First-principles data

1. Nb12Ga6BC5 [P-31m]: r2SCAN (remark: doubtful) energy of mixing from Nb2GaC and Nb2GaB in the P63/mmc structure -7.683 meV/atom